First-principles data

compound & symmetry & case & theory & remark & result \\
\hline
niccolite (nickel arsenide) & - & at a pressure of 5 GPa & WC & - & DOS near E$_F$ (about ±0.2 eV) 0.534 states/eV per atom \\
Nb$_2$CSn MAX phase & P6$_3$/mmc, No. 194 & - & PW91 & - & DOS near E$_F$ (about ±0.2 eV) 0.452 states/eV per atom \\
W$_3$Ti & P4/mmm, No. 123 & - & DFT-PBEsol & - & DOS near E$_F$ (about ±0.2 eV) 0.679 states/eV per atom; ⟨v$_F$⟩ 6.072 10⁵ m/s; direction-averaged Drude plasma frequency 7.214 eV; bare in-plane plasma frequency ω$_p$,ab 7.355 eV; c-axis unscreened plasma energy 6.923 eV; ρ × λ (directional average) 6.922 10⁻¹⁶ Ω m² \\
Al$_3$Ru$_2$ & I4/mmm, No. 139 & - & DFT-PBE & doubtful & DOS near E$_F$ (about ±0.2 eV) 0.282 states/eV per atom \\